Computed values

compound; symmetry; case; functional; remark; isotropic ¹⁷⁷Hf hyperfine coupling a [MHz]; axial ¹⁷⁷Hf hyperfine coupling b (A∥ = a + 2b) [MHz]
ferroelectric orthorhombic hafnium oxide; -; substitutional aluminum impurity at the hafnium site neighboring a substitutional nitrogen impurity at the oxygen site, charge +3, spin 1/2, on the O site with 3 Hf at a mean 2.10 Å, about C1 symmetry, nucleus: Hf with 7 O at 2.09 to 2.25 Å, 3.17 Å from the atom with the most spin; r²SCAN on HSE06 geometries; "the electron may be partly the host's own; the isotropic part lacks core polarization"; 13.9; 1.31
HZO; Pc; substitutional lanthanum impurity at the hafnium site neighboring an oxygen-site vacancy, polar orthorhombic phase, Hf and Zr in alternate (001) planes, charge +2, spin 1/2, on the O site with 2 Hf and 1 Zr at a mean 2.11 Å, about C1 symmetry, nucleus: Hf with 7 O at 2.01 to 2.24 Å, 2.2 Å from the atom with the most spin; DFT-HSE06; "the defect's images may have set the spin's place; the isotropic part lacks core polarization"; -22.2; -0.81